## orthorhombic Al2SSe2 (Immm)
PET-OMat-S (machine-learned potential) results
cell volume per atom: 20.3 Å³ per atom